DFT results

At the r²SCAN level, SmRu2B2 (Fddd) shows an ωp of 2.87 eV, an RMS Fermi velocity of 3.72 ×10⁵ m/s, a ρ0 × λ of 24.6 ×10⁻¹⁶ Ω m², a plasma frequency along the direction where it is lowest of 1.94 eV, a maximum plasma frequency of 3.36 eV and a ρ × λ (best axis) of 19.5 ×10⁻¹⁶ Ω m². At the r2SCAN+rVV10 level, CeRb5O4 (Cmmm) shows an ωp of 1.18 eV, an RMS Fermi velocity of 4.10 ×10⁵ m/s, a ρ0 × λ of 146 ×10⁻¹⁶ Ω m², a plasma frequency along the direction where it is lowest of 0.29 eV, a maximum plasma frequency of 1.97 eV and a ρ × λ (best axis) of 52.3 ×10⁻¹⁶ Ω m².